First-principles data

Formula & Case & Theory & Remark & Transition level above valence band of In0.5Ga0.5As (+2/+1) [eV] & Transition level above valence band of In0.5Ga0.5As (+1/0) [eV] \\
\hline
Ga dangling bond (backed by two As and one O) with Si in place of the Ga near the interface of Al2O3 on cation-terminated In0.5Ga0.5As(001) & in the In0.5Ga0.5As layer, 0.3 Å from its lower cation-terminated (001) boundary with Al2O3 (interface 2) & TASK & one site in one model; the same calculation in HSE06 missed its lab check & 0.14 & 0.66 \\